1. La6Si2SbTe3 in C2/m: r2SCAN+rVV10 Fermi-level DOS including spin-orbit effects 0.24 per eV per atom
2. Sc2MgIn2 in P4/mbm: DFT (r2SCAN) enthalpy of formation -0.4 eV per atom
3. Rb3GdF6 in C2: DFT (r2SCAN) spontaneous magnetization 0.38 T
4. CaMg6In2 in P4/mmm: DFT (r2SCAN) density of states at the Fermi energy 0.43 per eV per atom
5. C13H15N3O3 in Cc: r2SCAN+rVV10 shifted to the HSE06 gap refractive index in the long-wavelength limit 1.78, high-frequency relative permittivity 3.18, index of refraction n for 589 nm light 1.84, birefringence Δn at long wavelengths 0.328, birefringence at a wavelength of 589 nm 0.379, Abbe's number 20
6. GdY3S6 in P21/m: DFT (r2SCAN) opposite-spin valence band edge below the VBM 0.00 eV, opposite-spin conduction band edge above the CBM 0.18 eV
7. Cu2AuIn4 in R-3m: DFT (r2SCAN) Drude plasma energy ħΩ_p 7.55 eV, r.m.s. Fermi speed 11.8 ×10⁵ m/s, bulk resistivity × electron mean free path 10.5 ×10⁻¹⁶ Ω m², minimum plasma energy ħω_p 6.67 eV, Drude plasma energy (maximum over directions) 7.95 eV, ρ0λ along the best axis 9.51 ×10⁻¹⁶ Ω m²
8. VPd2Cu2 in C2/m: DFT (r2SCAN) enthalpy of formation -0.1 eV per atom
9. K3Mn2Cl7 in I4/mmm: r2SCAN+U+rVV10 Neel temperature 73 K, mean-field transition temperature TMF 142 K, θCW -170 K, magnon bandwidth 14 meV, maximum magnon propagation speed 7.3 km s⁻¹
10. ScInBr4 in C2/m: r2SCAN+rVV10 magnitude of e²qQ/h at the In site 78.9 MHz, highest In NQR frequency 12.8 MHz
11. Rb2Ba2NpO6 in C2/m: r2SCAN+U Np–O nearest-neighbor distance 2.07 Å, Ba–O nearest-neighbor distance 2.63 Å, Rb–O nearest-neighbor distance 2.86 Å
12. Cr2FeC2 in Cmcm: DFT (r2SCAN) maximum spin moment within an atomic sphere 1.94 μB
13. BaRh2GaSn in I4mm: DFT (r2SCAN) C_abs/V of a small sphere in water (400–700 nm) 20 μm²/μm³, C_abs/V of a small sphere in water (700–1350 nm) 7.0 μm²/μm³
14. V2Ru3Zn in P4/mmm: DFT (r2SCAN) calculated Eg 0.0 eV
15. HfPtCuZn in F-43m: DFT (r2SCAN) Hf 5d contribution to N(EF) in states per eV per Hf atom 1.10, Pt 5d contribution to N(EF) in states per eV per Pt atom 0.23, Cu 3d contribution to N(EF) in states per eV per Cu atom 0.17, Zn 3d contribution to N(EF) in states per eV per Zn atom 0.010
16. NiPdGe in P-62m: DFT (r2SCAN) mean Bader basin volume V_Bader of Ni 11.4 Å³, mean Bader basin volume V_Bader of Pd 15.9 Å³, mean Bader basin volume V_Bader of Ge 12.9 Å³